DFT results

We ran LAK on r2SCAN geometries on an O atom (bonded to 3 In and 1 Ga; to 2 In and 1 Ga without the defect; 2.58 Å from the defect) at an O vacancy holding one H (charge +1; as H on metal; the missing O was bonded to 2 Ga and 1 Zn; nearest metals Ga at 1.8 Å, Ga at 2.0 Å, Zn at 2.7 Å, Zn at 2.9 Å and Zn at 3.2 Å) in amorphous InGaZnO4 generated with a cooling rate of 3 K/ps (remark: such values missed their lab check; a learned potential made the glass) and found that its quadrupole coupling C_Q of ¹⁷O is 3.15 MHz. When tetrakis(dimethylamido)hafnium adsorbed on a full inhibitor layer of (dimethylamino)trimethylsilane (bound by SiMe3(NMe2) + H* → SiC3H9* + C2H7N; 3.9 per nm²), less one molecule per cell, on amorphous Ta2O5 with 4.7 OH per 100 Å² of surface (surface cell area 1.27 nm², p = 10 Pa) is calculated with transition-state theory on rev-vdW-DF2//r2SCAN+rVV10 (remark: not checked against measurements; one patch of a glass that a learned potential made; the slab has a lower form; with estimated vibrations), the log10 of the equilibrium fractional coverage by the intact molecule, ignoring reactions (250 °C) is -10.7. When TS1 of Si-N scission by H3PO4(aq) (silicon nitride modeled as the cluster Si(OH)3-NH2) (4 further explicit waters, etchant at 1 mol/L, associative path; at this point: Si-O forms) is calculated with B3LYP-D4/C-PCM, the Si-N distance (bond to the leaving group) is 1.839 Å, the magnitude of the imaginary frequency is 49 cm-1, the Si-O distance (forming bond) is 2.801 Å and the angle between the forming bond and the bond to the leaving group is 167 degrees. We ran scalar-relativistic CCSD(T) on an isolated pair of neutral Ga and Sb atoms (lowest electronic state found, classical scattering by the repulsive part of the potential, by centre-of-mass energy) (remark: not checked against measurements) and found that its momentum-transfer cross section (at 100 eV) is 4.46 Å² and its momentum-transfer cross section (at 300 eV) is 2.89 Å². We ran PBEsol on rescaled r2SCAN geometries on a freestanding 1.47-nm-diameter nanowire oriented along the [100] direction of cubic ruthenium aluminide (RuAl) [Pm-3m] (longitudinal transport at 300 K, one 38-atom Al19Ru19 unit per period) (remark: not checked against measurements; functionals differ widely on its moments; the k-mesh may miscount a channel) and found that its ballistic conductance (Fermi level shifted by -0.2 eV) is 24.6 G₀, its ballistic conductance (Fermi level shifted by -0.1 eV) is 24.9 G₀, its ballistic conductance (Fermi level shifted by +0.1 eV) is 20.9 G₀ and its ballistic conductance (Fermi level shifted by +0.2 eV) is 21.8 G₀. We ran PBEsol on TiO2 (anatase, 8 f.u.) with La on 2 of the Ti sites and F on 2 of the O sites (most stable configuration found, cell and ions fully relaxed, P-1 symmetry, ideal anatase axes (a ≤ b)) (remark: not checked against measurements; the anatase cell is partly reconstructed) and found that its lattice constant a is 3.734 Å, its lattice constant b is 3.787 Å, its lattice constant c is 10.987 Å, its volume per formula unit is 38.45 Å³ and its largest deviation of a cell angle from 90° is 7.9 degrees. We ran scalar-relativistic ωB97M-V on the Li + Ni system (two neutral atoms in free space) (lowest electronic state found, relative to the separated-atom limit) (remark: not checked against measurements) and found that its interaction energy (0.07 Å apart) is 10359.9 eV, its interaction energy (0.1 Å apart) is 6078.9 eV, its interaction energy (0.125 Å apart) is 4254.7 eV, its interaction energy (0.15 Å apart) is 3118.0 eV, its interaction energy (0.2 Å apart) is 1803.6 eV and its interaction energy (0.25 Å apart) is 1107.7 eV. We ran PBEsol ΔSCF on r2SCAN+rVV10 geometries on a surface Al atom (bonded to 6 Ni and 4 Al, and to S of the adsorbate; level with the adsorbate-free surface's top heavy atom; one of 2 alike) beside adsorbed atomic S on bare NiAl(110) (coverage 1.08 per nm²) (remark: its lab check passed, but had no case like this) and found that its core-level Al 2p3/2 binding-energy shift (relative to the substrate's own line) is 0.35 eV. When the gas-phase dissociative electron attachment e⁻ + NHMe → CH3⁻ + NH (parent molecule: methylaminyl radical) is calculated with ωB97M-V//ωB97X-D3(BJ) (remark: not checked against measurements), the thermochemical threshold energy at 0 K is 3.30 eV. When the oxygen-transfer redox reaction WOF4(g) + CO(g) → WF4(g) + CO2(g) is calculated with transition-state theory with Eckart tunneling on r2SCAN-D4//ωB97X-D3(BJ) (remark: the same calculation in ωB97M-V missed its lab check on rates; part of the path wasn't followed, so the barrier may be higher; a far lower saddle may exist), the log10 of the rate constant in cm³ molecule⁻¹ s⁻¹ (100 °C, high-pressure limit) is -32.4, the log10 of the rate constant in cm³ molecule⁻¹ s⁻¹ (200 °C, high-pressure limit) is -28.4, the log10 of the rate constant in cm³ molecule⁻¹ s⁻¹ (300 °C, high-pressure limit) is -25.8 and the log10 of the rate constant in cm³ molecule⁻¹ s⁻¹ (400 °C, high-pressure limit) is -23.9. When chromium hopping between interstitial positions in diamond-cubic germanium [Fd-3m] (path: the lowest for long-range travel, charge +1) is calculated with PBEsol (remark: the same calculation in r2SCAN missed its lab check), the migration volume (positive if pressure raises the barrier) is 6.3 Å³, the slope of the migration barrier with tensile biaxial strain in the (001) plane is -31 meV/%, the slope of the migration barrier with tensile strain under uniaxial stress along [110] (minimum over orientations) is -17 meV/% and the slope of the migration barrier with tensile strain under uniaxial stress along [110] (maximum over orientations) is -12 meV/%. We ran HSE06 on an aluminum-for-hafnium substitution paired with an oxygen vacancy defect in monoclinic HZO (HfZrO4) [Pc] (polar orthorhombic phase, Hf and Zr in alternate (001) planes, charge +2, spin 1/2, on the O site with 2 Hf and 2 Zr at a mean 2.19 Å, about C1 symmetry, nucleus: Al with 6 O at 1.91 to 1.96 Å, part of the defect, 1.94 Å from the atom with the most spin) and found that its quadrupole coupling eQVzz/h of ²⁷Al is 2.99 MHz, its field-gradient asymmetry η is 0.21, its net spin on the atom (in its Voronoi cell) is -0.009 electrons, its net s spin on the atom (in its PAW sphere) is -0.003 electrons, its net p spin on the atom (in its PAW sphere) is -0.004 electrons and its net d spin on the atom (in its PAW sphere) is -0.001 electrons. We ran ωB97M-V//ωB97X-D3(BJ) on the gas-phase ion-pair formation e⁻ + MoCl4(NCMe)2 → MoCl3(NCMe)2⁺ + Cl⁻ + e⁻ (NCMe: acetonitrile) (remark: not checked against measurements) and found that its thermochemical threshold energy at 0 K is 5.31 eV. We ran scalar-relativistic Hartree-Fock on an isolated pair of neutral Li and Ge atoms (lowest electronic state found, relative to the separate atoms) (remark: not checked against measurements) and found that its interaction energy (1.3 Å apart) is 8.345 eV, its interaction energy (1.4 Å apart) is 5.880 eV, its interaction energy (1.5 Å apart) is 3.867 eV, its interaction energy (1.6 Å apart) is 2.341 eV, its interaction energy (1.8 Å apart) is 0.373 eV and its interaction energy (2 Å apart) is -0.631 eV. We ran rev-vdW-DF2 on O in place of one Si atom 1.5 Å below the Si-terminated CoSi2(111) surface (remark: this method missed its lab check on pure metals; the thin clean slab is slightly more stable with its upper planes slid; metastable, as the impurity lies over 1 eV lower away from the site) and found that its substitution energy (O taken from gaseous H2O minus H2, Si returned to solid Si) is 3.50 eV. When Pt(MeCp)Me3 adsorbed on bare W(110) (molecular adsorption, coverage 0.88 nm⁻²) is calculated with r2SCAN+rVV10 (remark: partly dissociated, with a bond stretched by over 18%; at best metastable, as a reacted form is lower in r2SCAN+rVV10), the net Bader charge on the adsorbate is -1.64 e and the work function change on adsorption is -1.40 eV.